Simulation summary

| formula | space group | system | theory | remark | result |
|---|---|---|---|---|---|
| Sn₇Ge₅Si₂ | Cm | - | PET-MAD-S 1.6 (machine-learned potential) | - | frequency of the lowest Γ-point optical mode (negative values denote imaginary frequencies) 39.55 cm⁻¹ |
| Ta₃Co₂Cu₃ | P-62m | - | EAM (force field) | - | frequency of the lowest Γ-point optical mode (negative values denote imaginary frequencies) 88.31 cm⁻¹ |
| Pd₄InSn₂Sb | Pmm2 | - | PBEsol | - | frequency of the lowest Γ-point optical mode (negative values denote imaginary frequencies) 41.49 cm⁻¹ |
| GeSi₅ | P-3m1 | +2% [0001] uniaxial strain, lateral dimensions fixed | r2SCAN | - | frequency of the lowest Γ-point optical mode (negative values denote imaginary frequencies) 62.49 cm⁻¹ |
| Pb₂MgSbBi | Cmc2₁ | - | r2SCAN | - | frequency of the lowest Γ-point optical mode (negative values denote imaginary frequencies) 25.14 cm⁻¹ |
| Sn₂HfO₄ | P4₂/mbc | - | PBEsol | - | frequency of the lowest Γ-point optical mode (negative values denote imaginary frequencies) 42.62 cm⁻¹; mean electronic dielectric constant ε_∞ 5.507; polarization-averaged long-wavelength refractive index 2.347 |
| Al₄NP₂As | P3m1 | - | PET-MAD-S 1.6 (machine-learned potential) | - | frequency of the lowest Γ-point optical mode (negative values denote imaginary frequencies) 77.76 cm⁻¹ |
| Fr₂SnH₆ | P-3m1 | - | PET-MAD-S 1.6+D3(BJ) (machine-learned potential) | - | frequency of the lowest Γ-point optical mode (negative values denote imaginary frequencies) 41.69 cm⁻¹ |
| SnZrO₃ | Amm2 | - | SevenNet-l3i5 (machine-learned potential) | - | frequency of the lowest Γ-point optical mode (negative values denote imaginary frequencies) -139.0 cm⁻¹ |
| Lu₄CuIn₃ | P4/mmm | - | PET-OMat-S (machine-learned potential) | - | frequency of the lowest Γ-point optical mode (negative values denote imaginary frequencies) 41.75 cm⁻¹ |
| BiSc₃O₆ | R-3 | - | MACE-MPA-0 (machine-learned potential) | - | frequency of the lowest Γ-point optical mode (negative values denote imaginary frequencies) 83.43 cm⁻¹ |
| C₄H₁₂F₂CuN₂₀ | P4nc | - | SevenNet-l3i5+D3(BJ) (machine-learned potential) | - | frequency of the lowest Γ-point optical mode (negative values denote imaginary frequencies) -31.23 cm⁻¹ |
| NiAu₅Ag₂ | I4/mmm | - | PBEsol | - | frequency of the lowest Γ-point optical mode (negative values denote imaginary frequencies) 60.18 cm⁻¹ |
| FeCo3Ni3 | P63/m | - | PBEsol | - | frequency of the lowest Γ-point optical mode (negative values denote imaginary frequencies) 169.5 cm⁻¹ |
| CoNi2In3 | P4/mmm | - | SevenNet-0 (machine-learned potential) | - | frequency of the lowest Γ-point optical mode (negative values denote imaginary frequencies) 63.99 cm⁻¹ |
| Co₃Pt₄Cu | P4/mmm | - | PBEsol | - | frequency of the lowest Γ-point optical mode (negative values denote imaginary frequencies) 55.73 cm⁻¹ |
| Zr₂Pt₇ | C2/m | - | EAM (force field) | - | frequency of the lowest Γ-point optical mode (negative values denote imaginary frequencies) 44.43 cm⁻¹ |
| FeAg3 | Pm-3m | - | WC | not the ground state | frequency of the lowest Γ-point optical mode (negative values denote imaginary frequencies) 116.5 cm⁻¹ |
| Sr2LiAuO4 | P4/mmm | - | PBEsol | - | frequency of the lowest Γ-point optical mode (negative values denote imaginary frequencies) 100.6 cm⁻¹ |
| Ta4InSnC2 | P-6m2 | - | HSE06 | - | frequency of the lowest Γ-point optical mode (negative values denote imaginary frequencies) 54.60 cm⁻¹ |
| NiPt₅Cu₄ | P4/mmm | - | PET-OMat-S (machine-learned potential) | - | frequency of the lowest Γ-point optical mode (negative values denote imaginary frequencies) 38.76 cm⁻¹ |
| K₂ZnGeSe₄ | P4/nbm | - | SevenNet-0 (machine-learned potential) | - | frequency of the lowest Γ-point optical mode (negative values denote imaginary frequencies) 34.76 cm⁻¹ |
| Ba₃Tl₂O₆ | I4/mmm | - | SevenNet-0 (machine-learned potential) | - | frequency of the lowest Γ-point optical mode (negative values denote imaginary frequencies) -44.05 cm⁻¹ |
| CaRhO | P4₂/mmc | - | PBEsol | - | frequency of the lowest Γ-point optical mode (negative values denote imaginary frequencies) 74.77 cm⁻¹; index of refraction at 193 nm 1.848; Im(ñ) at 193 nm 1.104 |